First-principles data

At the r2SCAN meta-GGA level, the (01-12) face of RhSn4 (space group No. 152) shows a work function of 4.33 eV.
According to r2SCAN meta-GGA, TaNi12Ge3 (space group No. 123) has a bulk modulus of 220 GPa.
According to r2SCAN meta-GGA, the (110) face of AgSbSiO5 (space group No. 15) has a surface energy of 1.18 J/m².
According to r²SCAN+rVV10, Ba3SiO (space group No. 62) has a mean surface energy of the equilibrium shape of 0.61 J/m², a share of the equilibrium shape on its main form of face of 62 %, a flatness of the equilibrium shape of 1.03, an elongation of the equilibrium shape of 1.04, a sphericity of the equilibrium shape of 0.92 and a formation energy of a 5 nm particle of -1.297 eV per atom.
According to r2SCAN meta-GGA, Y3Sc2Sn3 (space group No. 193) has a volume of 26.3 Å³ per atom.
At the r²SCAN+rVV10 level, the (13-3) face of Cu2SiTe3 (space group No. 9) (remark: may be polar) shows a surface energy of 0.50 J/m².
According to r2SCAN meta-GGA, the (105) face of W2Si3 (space group No. 139) has a work function of 4.65 eV.
According to r2SCAN meta-GGA, Os2Al3 (space group No. 139) has a net moment of 0.00 μB per atom.
At the r2SCAN meta-GGA level, LaCrB4 (space group No. 55) shows a net moment of 0.00 μB per atom.
At the r2SCAN meta-GGA level, ZnGa2GeN4 (space group No. 111) shows an electronic permittivity by r2SCAN of 5.63.
According to r2SCAN meta-GGA, the (205) face of TaMo5N9 (space group No. 8) has a surface energy of 2.20 J/m².
At the r2SCAN meta-GGA level, MgHfZr4N6 (space group R-3m) shows a net moment of 0.00 μB per atom.